Calculated properties

According to r²SCAN + Landauer transport, interstitial C at the asymmetric 86° grain boundary (8 -9 1 5)/(4 -3 -1 -15) in hcp Ru (site ranked 26 of 84 from the most stable by a learned potential, 0.97 solute atoms per nm²) (remark: this method missed its lab check on pure metals' clean boundaries) has a solute-induced increase in specific grain boundary resistance of -0.013 fΩ m², a RA product of 0.801 fΩ m², a mean electron reflection probability for incidence from the (8 -9 1 5) grain of 53.8 %, a mean electron reflection probability for incidence from the (4 -3 -1 -15) grain of 59.8 % and a G/A (Landauer) of 0.7090 ×10¹⁵ S/m².
According to r²SCAN, interstitial oxygen in amorphous indium gallium zinc oxide (In:Ga:Zn = 3:1:2) (charge 0, as a peroxide ion, with O bonded to Zn at 2.16 Å, In at 2.21 Å, In at 2.40 Å, and O bonded to In at 2.12 Å, In at 2.25 Å) (remark: a learned potential made the glass) has a r(O–O) of 1.478 Å, a maximum harmonic wavenumber ν̃_max of the defect atoms, host held fixed of 873 cm⁻¹ and an average Bader charge of those O atoms of -0.70 e.
According to PBEsol, the band of the O-H stretch of weakly hydrogen-bonded OH bonded to Si (one mode per cell) at the reacting site after the step O-H* + Hf(OMe)4 → O-Hf(OMe)3* + MeOH on OH-terminated α-cristobalite SiO2(101) with 4.9 single Si-OH groups per nm² (simulation cell of 1.6 nm²) (remark: the product may have lower forms) has an average length of the stretching bonds of 0.980 Å.
At the r²SCAN+rVV10 level, ZrO2:Ce (Pca2₁, Ce on 6.25% of cation sites) ((001) film, in-plane biaxial strain +2%, a single quasi-random Zr30Ce2O64 configuration) (remark: not checked against measurements) shows a theoretical bandgap energy (counting any defect levels) of 2.27 eV.
At the r²SCAN level, a Zn atom (bonded to 4 O; 2.69 Å from the defect) (the higher in shift of 2 such) at interstitial H (charge -1; as H on metal; nearest metals Zn at 1.6 Å, Zn at 1.7 Å, Zn at 2.7 Å, Zn at 2.7 Å and Zn at 2.8 Å) in amorphous In-Zn-O with In:Zn = 1:5 (remark: not checked against measurements; a learned potential made the glass; usually not the lowest form at this charge; without the cell's charged background, about 0.2 eV higher per unit of positive charge; with the core hole its sign may differ) shows a ΔE_B(Zn 1s, initial state) with respect to the pristine-film Zn average of -0.05 eV and an initial-state Zn 1s core-level shift (CLS) from the same atom's binding energy in the pristine structure of -0.14 eV.
According to r²SCAN-D4//ωB97X-D3(BJ), gaseous Os(OH)4 (name: tetrahydroxoosmium) (remark: not checked against measurements; a ground state's spin is unsure) has a vertical ionization potential of 8.61 eV, a first adiabatic ionization energy of 8.01 eV, a vertical electron affinity of 1.64 eV and an adiabatic electron affinity (AEA) of 2.15 eV.
At the PBEsol level, the band of the rock of SiH3 bonded to Si (2 modes per cell) at the reacting site after the step Si2H6(g) → Si2H5* + H* (at two bonded surface atoms (bare Si and bare Si)) on otherwise hydrogen-terminated Si(110) surface (simulation cell of 1.3 nm²) (remark: not checked against measurements; the product may have lower forms) shows an integrated IR absorption intensity per cell, polarised along the surface normal of 9.6 km/mol.
At the scalar-relativistic Hartree-Fock level, the hafnium–osmium neutral-atom pair in isolation (lowest state identified, spin-unrestricted SCF) (remark: unlike r2SCAN's) shows an excess of α over β electrons at an interatomic distance of 0.8 Å of 0.00 and an excess of α over β electrons at an interatomic distance of 2 Å of 2.
According to r²SCAN, an O atom (bonded to 3 Ga at 1.86 to 1.87 Å) in amorphous Ga-Zn-O with Ga:Zn = 5:1 (no defects, quench #1) (remark: such values missed their lab check; a learned potential made the glass) has a ¹⁷O quadrupole coupling constant (C_Q) of 5.81 MHz and an electric field gradient asymmetry parameter of 0.25.
At the LAK on r²SCAN geometries level, an In atom (bonded to 6 O at 2.12 to 2.41 Å) in amorphous In-Ga-Zn oxide (In:Ga:Zn = 10:1:1) (defect-free, quenched sample 3) (remark: such values missed their lab check, which had only other elements; a learned potential made the glass) shows a ¹¹⁵In NMR quadrupolar coupling parameter C_Q of -224 MHz.
According to ωB97M-V/SMD//B3LYP-D4 with no outer waters and a literature proton hydration energy, the aqueous equilibrium [SbF(OH)3]⁻ + H2O ⇌ [SbF(OH)4]²⁻ + H⁺ (remark: this method missed its lab check; the method's mean absolute error on like measurements is 4.1 log units) has a dissociation constant (pKa, 25 °C) of 24.0 and a ΔG°_rxn(25 °C) of 136.8 kJ mol⁻¹.
At the HSE06 on r²SCAN geometries level, a Zn atom (neighbours O at 1.89, 1.92 and 1.94 Å; H at 1.75 Å; nearest metal Ga at 2.92 Å; 1.75 Å from the defect) at an O vacancy holding one H (charge +1; as H on metal; the missing O was bonded to 2 In and 2 Zn; nearest metals Zn at 1.9 Å, In at 2.1 Å, In at 2.5 Å, Zn at 3.0 Å and Ga at 3.4 Å) in amorphous 1:1:2 indium-gallium-zinc oxide (remark: such values missed their lab check; a learned potential made the glass) shows a nuclear quadrupole coupling constant C_Q of ⁶⁷Zn of 19.7 MHz and an electric field gradient asymmetry parameter of 0.51.
At the r²SCAN level, the point defect Ir_i in beta-silicon nitride (net magnetization 1 μB (q = -2), 0 μB (q = -3), metastable geometry for q = -2) (remark: one charge is never the lowest (negative U)) shows an offset ΔQ of the potential energy curve minima for charge states -2 and -3 of 3.08 amu^½ Å and a ΔR_max between charge states -2 and -3 of 0.26 Å.
At the RPBE at r²SCAN's lattice level, the point defect Mg_Zn in wurtzite zinc oxide (charge 0, C3v symmetry, local vibrational mode: the highest of 2, 2-fold degenerate, in a phonon gap) (remark: its lab check passed, but had no case like this) shows a harmonic wavenumber of 310 cm⁻¹.
According to HSE06 (relaxed in HSE06) + transition-state theory with r²SCAN prefactors, an O vacancy in amorphous Ga-Zn oxide (Ga:Zn = 2:1) (168-atom sample no. 2) (remark: a learned potential made the glass; not checked against measurements) has an E_a of defect diffusion in charge state +2, 100–400 °C of 1.64 eV and a base-10 logarithm of the diffusivity prefactor D_0 in cm²/s in the +2 charge state, 100–400 °C of 0.0.
At the HSE06 level, wurtzite GaN with Ti on 18.8% of the cation sites and compensating vacancies on 6.25% of the cation sites (stress-free, one quasi-random Ga36Ti9N48 cell) (remark: not checked against measurements) shows a kt² of 3.1 %.
According to HISS, a Si dangling bond (backed by two Ge and one Si) with added SH near the interface of HfO2/SiO2 on Si0.75Ge0.25(001) strained to Si (0.6 Å deep in Si0.75Ge0.25 from interface 4, the bottom (001) face of Si0.75Ge0.25 in contact with SiO2) (remark: one site in one model; the site was built around H, so may be tight; a lower structure may be missing; not checked against measurements) has an E_b (positive if bound) relative to an isolated SH radical at fixed charge 0 of 2.20 eV, a binding energy (positive if bound) relative to a free SH radical (Fermi level at the VBM of Si0.75Ge0.25) of 2.20 eV, a binding energy (positive if bound) relative to a free SH radical (Fermi level at mid-gap of Si0.75Ge0.25) of 2.20 eV and a binding energy (positive if bound) relative to a free SH radical (Fermi level at the CBM of Si0.75Ge0.25) of 1.84 eV.
According to DD-RSH-CAM, N on O's site in hexagonal La2O3 (P-3m1) (on the 1a site with 6 La + 6 O neighbours at a mean 2.94 Å) (remark: r2SCAN misplaces the host's 4f levels; the host's gap may be too wide; this method missed its lab check) has a charge-state transition level (+3/+2) referenced to the VBM of 2.46 eV, a charge-state transition level (+3/+2) under the CBM of 3.83 eV, a charge-state transition level (0/-1) referenced to the VBM of 3.16 eV and a charge-state transition level (0/-1) under the CBM of 3.12 eV.
According to r²SCAN+rVV10, In- and Ta-codoped o-HfO2 (Pca2₁), In at 6.25% and Ta at 6.25% of the cation sublattice (cell and ions relaxed to zero stress, single Hf28In2Ta2O64 SQS cell) has an ECN of In of 6.6, a mean In bond length of 2.192 Å, an ECN of Hf of 6.8, a mean Hf bond length of 2.130 Å, an ECN of Ta of 6.6 and a mean Ta bond length of 2.045 Å.
At the a collision-limit estimate on ωB97M-V//PBE0-D3(BJ) level, the gas-phase reaction AuMe(NCMe) → AuMe + MeCN (NCMe: acetonitrile) (remark: not checked against measurements) shows a log10 of the upper limit to the high-pressure-limit rate constant (s⁻¹) at 200 °C of 5.4, a log10 of the upper limit to the high-pressure-limit rate constant (s⁻¹) at 300 °C of 7.4 and a log10 of the upper limit to the high-pressure-limit rate constant (s⁻¹) at 400 °C of 8.9.
According to RPBE//r²SCAN+rVV10, the reaction In(CH3)3(g) → In(CH3)2* + CH3* (dissociative adsorption; In(CH3)2 goes to the N atom and CH3 to the Al atom) at two top atoms that surface each other across a trough (bare Al and bare N) on adsorbate-free AlN(10-10) (surface supercell of 1.23 nm²) (remark: not checked against measurements) has a binding energy before reaction (negative if bound) of -0.79 eV and a reaction energy relative to the separated reactants of -1.01 eV.
According to r²SCAN+rVV10, Ga- and Nb-codoped o-HfO2 (Pca2₁), Ga at 12.5% and Nb at 12.5% of the cation sublattice (unstressed, one Hf24Ga4Nb4O64 SQS, uniform polarization inversion, SA-type oxygen displacement across the cation planes, Pbcm structure on the path) (remark: this method missed its lab check; real films switch at far lower fields) has a forward intrinsic coercive field (maximum-slope estimate from the switching path) of 14.0 MV/cm and a theoretical intrinsic coercivity from the steepest slope of the polarization-reversal path, backward of 14.5 MV/cm.
At the r²SCAN+rVV10//rev-vdW-DF2 level, the reaction AlH(iPr-amd)* → Al(iPr-amd)* + H* on Al-terminated θ-CuAl2(001) (iPr-amd: N,N'-diisopropylacetamidinate) (remark: this method puts whole depositions too far uphill) shows a reaction energy for separately adsorbed reactants and products of 0.22 eV.
According to r²SCAN-D4//PBE0-D3(BJ), the gas-phase reaction MoO → Mo + O (remark: not checked against measurements) has a BDE_298 of 515.1 kJ mol⁻¹.